When NbIrSi (F-43m) is calculated with TASK, the mean electron effective mass is 0.23 electron masses.
We ran r2SCAN on Rb2TeO2F4 (I4/m) and found that its mean electron effective mass is 0.88 electron masses.
We ran N12-SX on CsPN2 (Fd-3m) and found that its mean electron effective mass is 0.36 electron masses.
We ran r2SCAN on Sb2GeO5 (Cmc21) and found that its mean electron effective mass is 0.80 electron masses.
When Na3LiSr2O4 (Cm) is calculated with mTASK, the mean electron effective mass is 0.51 electron masses.
We ran r2SCAN on KLuO2 (P63/mmc) and found that its mean electron effective mass is 0.42 electron masses.
When PbZnS2 (R-3m) is calculated with HSE06, the mean electron effective mass is 0.22 electron masses.
We ran LDA on CaCdO2 (R-3m) and found that its mean electron effective mass is 0.30 electron masses.